First-principles data

[ωB97M-V//r2SCAN+rVV10] α-cristobalite SiO2(101) with 4.9 single silanols per nm², reaction O-H* + SiMe3(NHSiMe3) → O-SiMe3* + SiMe3(NH2) (first ligand exchange), 1.63 nm² cell (remark: r2SCAN+rVV10 missed its lab check on barriers): barrier height referenced to the adsorbed state = 0.76 eV, transition state energy with respect to the isolated reactants = -0.16 eV, energy barrier of the reverse surface reaction, from adsorbed products = 1.14 eV, energetic span of the reaction path, desorption included (largest rise from any state to a later one) = 0.76 eV
[ωB97M-V//r2SCAN+rVV10] Si(100)-(2×1), with one H on each dimer atom, reaction Si-H* + Si2Cl6 → Si-Cl* + SiH(SiCl3)Cl2, 1.18 nm² cell (remark: r2SCAN+rVV10 missed its lab check on barriers): surface reaction barrier starting from the adsorbed state = 1.70 eV, TS energy relative to separated reactants = 1.05 eV